Calculated properties

Calculations on the reaction SbH3(g) → SbH2* + H* (dissociative adsorption; SbH2 goes to the Ga atom and H to the Sb atom) at two bonded surface atoms (bare Ga and bare Sb) on bare GaSb(110) surface (1.58 nm² cell) with transition-state theory on RPBE//r²SCAN+rVV10 (remark: r2SCAN+rVV10 missed its lab check on barriers) yield a base-10 logarithm of the per-site rate (s⁻¹, per free site) of barrier crossing from the gas at 1 Torr and 400 °C of -3.3, a base-10 logarithm of the per-site rate (s⁻¹, per free site) of barrier crossing from the gas at 1 Torr and 550 °C of -2.2 and a base-10 logarithm of the per-site rate (s⁻¹, per free site) of barrier crossing from the gas at 1 Torr and 700 °C of -1.4.